{"formula": "rhombohedral MgPbSSe", "sg": "R3m", "case": "Cl_{Se}, 25% Cl", "xc": "GGA-PBEsol", "remark": "doubtful", "total spin moment per cell [Bohr magnetons]": 0.212, "largest on-site spin moment [Bohr magnetons]": 0.015}
{"formula": "trigonal GaAl₅P₃As₃", "sg": "P3m1", "case": "Zn_{Al} (site 3 of 5), 1 in 20", "xc": "r2SCAN meta-GGA", "remark": "doubtful: the moment doesn't fit the electron count, so bands are partly filled on this k-mesh", "total spin moment per cell [Bohr magnetons]": 0.556, "largest on-site spin moment [Bohr magnetons]": 0.064}